r²SCAN+rVV10 predicts that the reaction O-GeH3* + NH3 → O-GeH2(NH2)* + H2 (co-reactant's ligand exchange; following O-H* + Ge2H6 → O-GeH3* + GeH4; the grafted Ge is bonded to one O of the surface; GeH3 = germyl) on α-cristobalite SiO2(101) with 4.9 single silanols per nm² (1.63 nm² cell) (remark: not checked against measurements) has a reactant E$_{ad}$ (negative for exothermic adsorption) of -0.73 eV, a reaction energy with reactants and products at infinite separation of -0.39 eV, a ΔE$_{rxn}$ from separated reactants to products still adsorbed on the surface of -0.45 eV and a desorption energy of the gas-phase product of 0.06 eV.